Computed values

Q: What does r2SCAN+SOC give for trigonal LuAgMo2O8 in P-3m1 (at p = 20 GPa)?
A: The cell volume per atom is 13.3 Å³ per atom.

Q: What does DFT-r2SCAN give for rhombohedral ordered GeS0.2Te0.8 in R-3m?
A: The cell volume per atom is 25.1 Å³ per atom.

Task: estimate the DFT-PBEsol result for tetragonal FeAlPb in I4mm (remark: doubtful: two programs disagree under PBEsol).
Answer: magnetic moment 0.43 Bohr magnetons per atom

Q: What does PBEsol+SOC give for tetragonal CsFeSb in P4/nmm?
A: The magnetic moment is 0.00 Bohr magnetons per atom.

Task: estimate the MACE-MPA-0 (machine-learned potential) result for orthorhombic Co6Sn5Al in Cmmm.
Answer: cell volume per atom 14.6 Å³ per atom

Q: What does TPSSh give for Ba5TaSb3O15 in P3m1?
A: The calculated energy band gap is 2.13 eV.

Task: estimate the DD-PBE0 result for KCdCrBr6 in P312.
Answer: largest atomic spin magnetic moment 3.050 μB

Task: estimate the TPSS result for orthorhombic NiCu5Sn2 in Pmm2 (remark: doubtful: it includes the strain energy of another functional's geometry).
Answer: E_form -0.06 eV/atom

Task: estimate the PBEsol+DMFT result for V3PtB4 in Pmmm.
Answer: largest local d moment surviving at long times in the paramagnet 0.321 μB, largest instantaneous d-shell magnetic moment 1.827 μB and quasiparticle mass enhancement 1.258

Task: estimate the r2SCAN+D4 result for monoclinic C2H8IN in C2/m.
Answer: E_form -0.32 eV/atom

Task: estimate the MS2 result for monoclinic GeH2I2 in C2/m (remark: doubtful).
Answer: directionally averaged hole effective mass (harmonic mean) 1.256 mₑ

Q: What does DFT-r2SCAN give for orthorhombic HfIrNiSi2 in Cccm (using the HfCoNiSi2 cell parameters)?
A: The density of electronic states g(E) within roughly 0.2 eV on either side of the Fermi level is 0.337 states/eV per atom.